First-principles data

tetragonal Cd$_4$S$_2$TeSe [#119] was studied in LDA, where its density of states within about 0.4 eV of the Fermi level equals 0.295 states/eV per atom.

trigonal GaLiRbCsH$_6$ [#156] was studied in mBEEF, where its energy of formation equals -0.24 eV/atom.

Within N12, monoclinic La2MgScNi4Ga4 [No. 12] is found to have an energy of formation of -0.60 eV/atom.

Within SCAN+rVV10, tetragonal Bi$_2$O$_2$Se [#139] (biaxially strained by -1.5% in the (110) plane) is found to have an energy relative to the unstrained cell of 5.119 meV/atom and a mean in-plane stress, positive in tension of -2.831 GPa.

Within PBEsol, tetragonal ordered In$_{0.5}$Ga$_{0.5}$Bi [#115] (remark: without LO-TO splitting) is found to have a top optical phonon of 173 cm-1.

orthorhombic Sn$_4$Cu [#68] was studied in LDA, where its density of states within about 0.2 eV of the Fermi level equals 0.438 states/eV per atom.

tetragonal AlMg$_2$NaS$_4$ [#121] was studied in rSCAN, where its volume equals 22.6 Å³/atom.

Within PBEsol, monoclinic HfMgSiO$_5$ [#9] (at p = 12 GPa) is found to have a calculated band gap of 4.49 eV.

Within r²SCAN, monoclinic HfRb$_2$Cl$_2$I$_4$ [#12] (+0.5% [100] uniaxial strain) is found to have a volume of 38.7 Å³/atom.

rutile SnO$_2$ (-2% [001] uniaxial strain) was studied in PBEsol on HSE06 bands + spin-orbit coupling, where its electron mobility at 300 K (mean over directions) equals 344.7 cm²/(V s), its electron mobility at 300 K (along the stress) equals 443.0 cm²/(V s) and its electron mobility at 300 K (across the stress, on average) equals 295.6 cm²/(V s). In experiments on unstrained SnO2 (rutile, P42/mnm), the electron mobility is 250 cm²/(V s).

Within MACE-MPA-0 (machine-learned potential), HgZn8 [I4/mmm] is found to have a volume of 16.1 Å³/atom.

Within PBEsol, trigonal Al$_3$BP$_3$Sb [#156] (at p = 6 GPa) is found to have a lattice constant a of 3.678 Å, a lattice constant c of 12.72 Å, a density of 3.413 g/cm³, a mean distance to the nearest neighbour of 2.258 Å, a shortest distance from P to its first shell of neighbours of 2.181 Å and a longest distance from P to its first shell of neighbours of 2.334 Å.